First-principles data

Within rVV10, C4H12P10S8 (space group P-1) (under 1 GPa) is found to have a lowest zone-center optical phonon frequency (negative if imaginary) of 60.00 cm-1.
tantalum telluride (Ta2Te3) (space group C2/m) (under biaxial strain of +1% in the (001) plane) was studied in r2SCAN+D3(BJ), where its longest Te–neighbour distance in the first coordination sphere equals 2.897 Å and its relative change in the (001) interplanar spacing equals -0.218 %.
Within vdW-DF, hafnium niobium tungsten carbide (HfNb2WC3) (space group R3m) (under 1.5 GPa) is found to have a density of states N(E) averaged over approximately EF ± 0.2 eV of 0.435 states/eV per atom.
Within HSE06+BSE, COS (space group R3m) is found to have an EB of the lowest-lying direct exciton of 4.201 eV and a spectral position of the lowest-energy bright exciton of 4.860 eV.